Calculated properties

When AlCoMnTa (F-43m) is calculated with DFT-r2SCAN, the total magnetic moment per atom is 0.00 μ_B/atom.